DFT results

Task: estimate the HSE result for interstitial W in monoclinic HfO2 [P21/c] (charge +3, spin 1/2, about C1 symmetry, nucleus: Hf with 7 O at 2.04 to 2.25 Å, 3.86 Å from the atom with the most spin) (remark: hardly checked against measurements for such a metal; the isotropic part lacks core polarization).
Answer: ¹⁷⁷Hf A-tensor eigenvalue of smallest magnitude 8.70 MHz, ¹⁷⁷Hf principal hyperfine coupling constant (middle by magnitude) 8.87 MHz and ¹⁷⁷Hf HFC principal value A_ii (greatest in magnitude) 10.8 MHz